Computed values

Cl on O's site in amorphous InGaZnO4, at an O site originally bonded to Ga at 1.83 Å, In at 2.11 Å, In at 2.18 Å, In at 2.27 Å by HISS (remark: a learned potential made the glass; not checked against measurements; one site in one model; the ion has left its site, so it's more like an interstitial near a neutral vacancy; includes a lasting rearrangement of the glass; a lower form of another sort isn't counted) -> charge-state transition level (−/+) under the CBM 0.59 eV